Simulation summary

EAM (force field) gives Fe₈Co₅Pd₃ (Cmm2, #35) (remark: doubtful: it relaxed to a cell whose proportions differ from the given one's by over 8%; without LO-TO splitting) a highest optical phonon frequency at Γ of 314 cm^-1. DFT-PBEsol predicts that InBSb₂ (P3m1, #156) (remark: without LO-TO splitting) has a highest optical phonon frequency at Γ of 512 cm^-1. DFT-PBE predicts that MoRu (P4/mmm, #123) (remark: without LO-TO splitting) has a highest optical phonon frequency at Γ of 206 cm^-1. DFT (r2SCAN) gives Cs4Au6S5 (P31m) (+1% uniaxial strain along [0001]) (remark: without LO-TO splitting) a highest optical phonon frequency at Γ of 350 cm^-1. PET-MAD-S 1.6 (machine-learned potential) gives CuAlTe₂ (R3̄m, #166) (remark: without LO-TO splitting) a highest optical phonon frequency at Γ of 267 cm^-1. rigid-ion Morse (force field) predicts that a freestanding sheet of NiO (both in-plane lattice constants changed by -2%) (remark: without LO-TO splitting) has a highest optical phonon frequency at Γ of 593 cm^-1. DFT-PBE predicts that Ca3NP (Pm-3m) (remark: without LO-TO splitting) has a highest optical phonon frequency at Γ of 370 cm^-1. SevenNet-0 (machine-learned potential) predicts that InScAl₂N₄ (P4̄2m, #111) (remark: without LO-TO splitting) has a highest optical phonon frequency at Γ of 662 cm^-1. SevenNet-0 (machine-learned potential) gives GaAl₃Se₆ (Cm, #8) (remark: without LO-TO splitting) a highest optical phonon frequency at Γ of 369 cm^-1. PET-OMat-S (machine-learned potential) gives SnZr₅N₈ (F4̄3m, #216) (remark: without LO-TO splitting) a highest optical phonon frequency at Γ of 737 cm^-1. PET-OMat-S (machine-learned potential) predicts that HfNiPb (F4̄3m, #216) (remark: without LO-TO splitting) has a highest optical phonon frequency at Γ of 204 cm^-1. PET-OMat-S (machine-learned potential) gives Cu₃NbS₂Te₂ (Cmm2, #35) (remark: without LO-TO splitting) a highest optical phonon frequency at Γ of 375 cm^-1.